Relaxed structures from a DFT study of the gas-phase protolysis Pt(MeCp)(CH3)2(OH) + H2O → Pt(MeCp)(CH3)(OH)2 + CH4

They can include metastable forms and fragments. Learned potentials proposed many of the starting structures.

A free molecule (8 C, 14 H, 1 O and 1 Pt atoms, singlet), relaxed in ωB97X-D3(BJ):
24
pbc="F F F"
Pt -0.231 0.326 -0.3
C -0.095 1.136 -2.173
H 0.725 0.637 -2.711
H -1.032 1.01 -2.736
H 0.146 2.202 -2.068
C -1.99 1.372 -0.182
H -1.829 2.429 -0.441
H -2.381 1.311 0.846
H -2.736 0.958 -0.876
C 2.009 -0.597 2.033
H 1.714 -0.794 3.074
H 2.083 0.495 1.891
H 3 -1.041 1.855
C 0.995 -1.141 1.074
C 1.234 -1.442 -0.305
H 2.204 -1.422 -0.8
C -0.021 -1.794 -0.904
H -0.179 -2.101 -1.938
C -1.032 -1.698 0.104
H -2.088 -1.931 -0.03
C -0.394 -1.312 1.334
H -0.883 -1.166 2.296
O 0.718 1.947 0.364
H 0.063 2.616 0.591

A free molecule (7 C, 12 H, 2 O and 1 Pt atoms, singlet), relaxed in ωB97X-D3(BJ):
22
pbc="F F F"
Pt 0.19 -0.557 -0.314
C 1.664 -1.906 0.099
H 2.292 -2.003 -0.796
H 1.221 -2.877 0.371
H 2.277 -1.53 0.929
C -0.398 2.732 -0.278
H 0.512 2.575 -0.882
H -0.197 3.518 0.465
H -1.205 3.068 -0.944
C -0.758 1.444 0.392
C -1.816 0.58 0.063
H -2.562 0.755 -0.712
C -1.691 -0.628 0.857
H -2.368 -1.481 0.832
C -0.583 -0.462 1.733
H -0.242 -1.179 2.48
C 0.057 0.781 1.399
H 0.928 1.212 1.89
O -0.223 -1.642 -1.936
H 0.071 -2.547 -1.784
O 1.499 0.31 -1.517
H 1.332 -0.163 -2.347

The reactants' complex (8 C, 16 H, 2 O and 1 Pt atoms, singlet), relaxed in ωB97X-D3(BJ):
27
pbc="F F F"
Pt -0.036 -0.152 -0.623
C -1.174 0.907 -1.955
H -1.8 0.229 -2.554
H -1.809 1.596 -1.378
H -0.54 1.491 -2.637
C 1.104 -0.625 -2.263
H 1.689 0.252 -2.575
H 0.481 -0.962 -3.105
H 1.805 -1.428 -1.988
C 1.196 -0.331 2.536
H 2.204 -0.712 2.32
H 0.931 -0.603 3.57
H 1.203 0.766 2.465
C 0.191 -0.896 1.582
C 0.373 -1.984 0.701
H 1.278 -2.584 0.609
C -0.822 -2.114 -0.109
H -1.019 -2.89 -0.847
C -1.771 -1.148 0.378
H -2.777 -0.999 -0.014
C -1.145 -0.371 1.383
H -1.562 0.488 1.907
O 1.07 1.515 -0.387
H 1.164 1.955 -1.239
O -0.385 2.688 1.587
H 0.163 2.362 0.831
H -0.013 3.549 1.802
